{"compound": "amorphous 1:4:1 indium-gallium-zinc oxide", "system": "O atom (bonded to 1 In, 1 Ga and 1 Zn at 1.86 to 2.05 Å), defect-free, melt-quenched sample 7", "method": "r²SCAN", "remark": "such values missed their lab check; a learned potential made the glass", "¹⁷O quadrupolar coupling constant C_Q [MHz]": 5.12, "quadrupolar asymmetry": 0.66}
{"compound": "titanium", "space_group": "P6₃/mmc", "system": "La solute", "method": "RPBE on r2SCAN geometries", "remark": "the same calculation in r2SCAN missed its lab check on differences between solutes", "equilibrium activation enthalpy of vacancy-assisted diffusion, with its most stable site as the zero of energy [eV]": 2.23}
{"compound": "the reaction CHCCCHCO* → CHCCCH* + CO* on Ir(100)", "method": "harmonic transition-state theory on rev-vdW-DF2", "remark": "this method missed its lab check on barriers", "lg(k_fwd/s⁻¹) at 200 °C": 9.8, "lg(k_fwd/s⁻¹) at 300 °C": 10.4, "lg(k_fwd/s⁻¹) at 400 °C": 10.8, "300 °C reverse rate constant per site at unit coverages, log10(k/s⁻¹)": -1.4}
{"compound": "baddeleyite (zirconia)", "system": "Oᵢ–Ti_Zr pair, charge -1, spin 1/2, about C1 symmetry, nucleus: O with 2 O at 2.04 to 2.34 Å and 3 Zr at 2.13 to 2.32 Å, part of the defect and with the most spin", "method": "r2SCAN on HSE06 geometries", "remark": "this charge is never the stable one; in a test radical the isotropic part was over 25% off the all-electron value", "isotropic ¹⁷O HFCC [MHz]": -88.5, "axial component of the ¹⁷O hyperfine tensor, (A∥ − A_iso)/2 [MHz]": -91.5}
{"compound": "O interstitial near the o-Hf₀.₅Zr₀.₅O₂(100)/a-SiO₂ interface", "system": "0.5 Å past interface 2 into the amorphous SiO₂, for q = 0 bound to 1 O + 1 Zr, for q = -2 bound to 1 Hf + 1 Si + 1 Zr", "method": "HSE06", "remark": "one site in one model", "total spin magnetisation in charge state -2 [μ_B]": 0.00, "nearest-neighbour distance of the O atom (O–Si), q = -2 [Å]": 1.706, "intrinsic atomic orbital charge, O atom, q = -2 [e]": -0.84}
{"compound": "transition state for gas-phase ligand exchange between WO₂(C₂H₅)Cl and Zn(C₂H₅)₂ to give WO₂(C₂H₅)₂ and Zn(C₂H₅)Cl", "system": "via the spin-singlet route", "method": "ωB97X-D3(BJ)", "Zn···Cl separation in the nascent bond [Å]": 4.19, "Mayer bond order of the forming Zn-Cl bond": 0.00}
{"compound": "4H-SiC", "space_group": "P63mc", "system": "interstitial C next to interstitial O, 4H polytype, charge -1, Cs symmetry, local vibrational mode: the 2nd highest of 5 found about its light atoms", "method": "RPBE at r2SCAN's lattice", "harmonic frequency ω [cm^-1]": 1042}
{"compound": "thermal ALD of NiSi on Ni/Si-terminated NiSi(010) (axes b < a < c) from NiCl₂, then SiH₄, then H₂", "system": "doses: 10 Pa for 2 s then 100 Pa for 10 s then 100 Pa for 10 s, with 5 s purges", "method": "a mean-field microkinetic model on r2SCAN+rVV10//rev-vdW-DF2 (worse than guessing on published processes)", "remark": "this model missed its lab check; growth may be false or begin too cold, as the functionals may put it too far downhill; growth from the precursor alone may be false; some by-products' volatility is assumed; saturation is unsure, as dense layers rebuild the surface; self-limited growth, off the film's composition; the amount may depend on the film's assumed reach", "net growth per cycle (GPC) of Ni at 100 °C [atoms/nm²]": 21, "net growth per cycle (GPC) of Si at 100 °C [atoms/nm²]": 41, "net growth per cycle (GPC) of Ni at 200 °C [atoms/nm²]": 26, "net growth per cycle (GPC) of Si at 200 °C [atoms/nm²]": 52}
{"compound": "ordered Ga₀.₇₅Al₀.₂₅P", "space_group": "P4̄3m", "system": "Nb_Al defect, alloy with an ordered atomic arrangement", "method": "HSE06", "remark": "less sure for a partly filled d or f shell", "E(+/0) - E_VBM [eV]": 0.67, "donor ionization energy (+/0) [eV]": 1.62}
{"compound": "a-InGaO (In:Ga = 2:1)", "system": "O atom (bonded to 2 In and 2 Ga; 2.72 Å from the defect) at an O vacancy (charge 0; the missing O was bonded to 2 In and 2 Ga; nearest metals Ga at 1.6 Å, In at 2.1 Å, Ga at 2.2 Å, In at 2.4 Å and Ga at 3.4 Å)", "method": "r²SCAN", "remark": "not checked against measurements; a learned potential made the glass; the structure isn't a minimum in HSE06; with the core hole its sign may differ", "initial-state O 1s core-level shift (CLS) from the mean O binding energy in the defect-free film [eV]": 0.15, "O 1s binding energy shift in the initial-state approximation, relative to the same atom without the defect [eV]": 0.14}
{"compound": "initially bare Si0.5Ge0.5(100), with buckled dimers (p(2×2)), after adsorbing 13.1 H per nm²", "system": "removal of one surface atom as SiH4(g), 1.23 nm² cell", "method": "r2SCAN+rVV10", "remark": "not checked against measurements; a rebuilt layer, which a real surface needn't reach; an upper bound; one random arrangement of the alloy", "lowest-energy removal cost among the sites examined, any ligands taken off the surface [eV]": 0.31}
{"compound": "a shorted capacitor of tetragonal (P4mm) PbTiO3 (001) between SrO-ended SrRuO3(001) electrodes", "system": "17 cation planes thick, ending in TiO2, cubic perovskite SrRuO3 strained to fit the film, abrupt single-domain model, with Nb in place of all the outermost cations at its top interface, polarized away from the top interface", "method": "r2SCAN+rVV10", "remark": "not checked against measurements; sensitive to the k-mesh; carriers spilled into the film in r2SCAN+rVV10, so barriers and fields reflect a pinned band edge, not the interface; electrons in the film probably pin an interface's barrier; sensitive to spin in the reference capacitor; a band edge is near the Fermi level in r2SCAN+rVV10, so carriers may spill into the film in the reference capacitor", "n-type Schottky barrier shift at the top interface with respect to the stoichiometric case [eV]": -1.23}
{"compound": "a-InGaO (In:Ga = 1:5)", "system": "O atom (bonded to 3 In and 1 Ga; 3.98 Å from the defect) at interstitial H (charge -1; as H on metal; nearest metals Ga at 1.6 Å, In at 2.1 Å, Ga at 3.0 Å, Ga at 3.0 Å and Ga at 3.3 Å)", "method": "r²SCAN", "remark": "not checked against measurements; a learned potential made the glass; usually not the lowest form at this charge; without the cell's charged background, about 0.2 eV higher per unit of positive charge; with the core hole its sign may differ", "initial-state O 1s core-level shift (CLS) from the mean O binding energy in the defect-free film [eV]": -0.29, "O 1s binding energy shift in the initial-state approximation, relative to the same atom without the defect [eV]": -0.06}
{"compound": "the reaction CCHCHCCHC* → CCHCHC* + CHC* on Al/Ru-terminated RuAl(110)", "method": "harmonic transition-state theory on r2SCAN+rVV10//rev-vdW-DF2", "remark": "the same calculation in rev-vdW-DF2 missed its lab check on barriers; the slab's lower magnetic state isn't used", "lg(k_fwd/s⁻¹) at 200 °C": 0.9, "lg(k_fwd/s⁻¹) at 300 °C": 3.1, "lg(k_fwd/s⁻¹) at 400 °C": 4.7, "300 °C reverse rate constant per site at unit coverages, log10(k/s⁻¹)": 1.5}
{"compound": "Os2Al3", "space_group": "I4/mmm", "system": "free-standing 0.63 nm diameter [110] nanowire, 10 atoms per repeat, as Al6Os4", "method": "PBEsol + non-self-consistent spin-orbit coupling on rescaled r2SCAN geometries", "remark": "functionals differ widely on its moments", "electronic density of states at the Fermi energy, N(E_F) [states/(eV atom)]": 0.745}
{"compound": "aminated monoclinic HfO₂(001) with 3.8 × 10¹⁴ cm⁻² bridging NH₂ and 3.8 × 10¹⁴ cm⁻² bridging OH", "system": "F atom (bonded to N of the surface) of reacted F2 (split into F (on N) and F (on Hf)), adsorbed at an areal density of 0.95/nm²", "method": "r2SCAN ΔSCF on r2SCAN+rVV10 geometries", "remark": "not checked against measurements; the surface is metastable, as it has a lower form; other products may be lower; less sure, as electrons probably drifted into a level that the hole pulls down", "F 1s BE shift (reference: F attached to F in F₂ vapor) [eV]": -5.32, "ΔBE_final-state(F 1s) relative to F bonded to F in F₂(g) [eV]": -3.09}
{"compound": "interstitial Ga near the a-HfO₂/a-InGaZn₄O₇ interface", "system": "4.0 Å into the amorphous InGaZn4O7 from interface 2, bonded to 5 O at charge +3", "method": "HSE06", "remark": "one site in one model; shallow levels aren't counted; includes a wider rearrangement of the stack", "q for E_VBM ≤ E_F ≤ E_CBM in a-InGaZn₄O₇ [e]": 3}
{"compound": "substitutional Ir replacing one Si atom at a depth of 0.6 Å beneath the Si-terminated hexagonal MoSi₂(101̄1) surface", "method": "r2SCAN+rVV10 on rescaled rev-vdW-DF2 geometries", "remark": "the same calculation in rev-vdW-DF2 missed its lab check on pure metals", "Ir-for-Si substitution energy vs. solid iridium and silicon [eV]": 1.09, "energy change on moving the impurity to this site from an equivalent site 4.5 Å below the surface [eV]": -0.84}
{"compound": "zinc-blende gallium arsenide", "space_group": "F4̄3m", "system": "Cu_Ga defect, N↑ − N↓ equivalent to 1 μB at q = -1 and 0 μB at q = -2", "method": "HSE06 + one-dimensional multiphonon theory", "remark": "from an extrapolated curve; other routes probably dominate; such values missed their lab check badly, and real capture can be far faster", "direct multiphonon hole capture cross-section at 300 K, charge state -2 [cm²]": 3.4e-19, "direct multiphonon hole capture cross-section at 150 K, charge state -2 [cm²]": 3.3e-21, "direct multiphonon hole capture cross-section at 450 K, charge state -2 [cm²]": 7.7e-18, "hole capture coefficient C_p at 300 K by direct multiphonon capture, initial charge state -2 [cm³/s]": 5.3e-12, "activation energy of the hole capture cross section near 300 K for charge state -2 [eV]": 0.20}
{"compound": "cleavage of the Zn–O bond in the Zn(OH)(H₂O)₂–OZn(OH)(H₂O)₂ cluster (a model of In, Ga, Zn or Sn oxide, e.g. IGZO or ITO) by aqueous H₂PO₄⁻", "system": "3 additional explicit water molecules, 1 M etchant, pathway in which the metal first binds the incoming group", "method": "ωB97M-V/SMD//B3LYP-D4", "remark": "this method missed its lab check; the metal has fewer neighbors than in many solids, so may react far more easily than its film; the metal may hold too few waters; ωB97M-V's barriers on metals are below measured ones; forms with a further bridge, which can be much lower, were left out", "gas-phase electronic contribution to the activation free energy at 25 °C [kJ/mol]": 29.1, "continuum solvation contribution to ΔG‡ at 25 °C [kJ/mol]": -3.5, "ΔZPE‡ at 25 °C [kJ/mol]": -4.2, "thermal enthalpy contribution to ΔG‡ at 25 °C [kJ/mol]": -0.7, "−TΔS contribution to ΔG‡ at 25 °C [kJ/mol]": 1.2}
{"compound": "Ru", "space_group": "P63/mmc", "system": "Al-P pair (Al on Ru's site and P on Ru's site), 96-site supercell, 4.61 Å apart, on lattice sites 4.69 Å apart, sharing 2 host neighbours", "method": "PBEsol on rescaled r2SCAN geometries", "remark": "the same calculation in r2SCAN missed its lab check on indium's pairs in Cu and Ag; the interaction reaches far, so further shells and periodic images may matter", "binding energy E_b (positive values indicate an attractive interaction) [eV]": 0.051}
{"compound": "wurtzite aluminum nitride", "space_group": "P6₃mc", "system": "Cd_Al defect, charge 0, spin 1/2, about C3v symmetry, nucleus: N with 4 Al at 1.91 to 1.92 Å, 5.22 Å from the atom with the most spin", "method": "HSE06", "¹⁴N principal hyperfine coupling constant (smallest in magnitude) [MHz]": 1.59, "intermediate-magnitude principal value of the ¹⁴N hyperfine tensor [MHz]": 1.59, "A(¹⁴N) principal value (largest in magnitude) [MHz]": 3.72, "core spin-polarisation contribution to the ¹⁴N Fermi contact term [MHz]": -0.64}
{"compound": "alpha-gallium nitride", "system": "P_N–Ca_Ga pair, total spin moment of 1 μB in the +2 charge state and 0 μB in the +1 charge state, with a metastable structure in the +1 charge state", "method": "DD-r2SCAN + one-dimensional multiphonon theory with HSE06 coupling", "remark": "it has rearranged away from the named sites; one charge is never the lowest (negative U); from an extrapolated curve; such values missed their lab check badly, and real capture can be far faster", "direct multiphonon hole capture cross-section at 300 K, charge state +1 [cm²]": 6.1e-17}
{"compound": "amorphous InGaZnO4 with 6.9 OH per nm²", "system": "band of the C-C stretch of CH3 bonded to C (mixed with the O-C stretch of CH bonded to two C and O; the lower in wavenumber of 2 such; one mode per cell) at the reacting site before the step O-AlMe(OiPr)* + H2O → O-Al(OH)(OiPr)* + CH4 (earlier: AlMe2(OiPr) monomer binds at O-H and loses Me as CH4), 1.2 nm² cell", "method": "PBEsol", "remark": "not checked against measurements; one small patch, and a learned potential made the glass; rough, from few k-points", "IR band intensity per simulation cell (sum over both field directions parallel to the surface) [km/mol]": 25}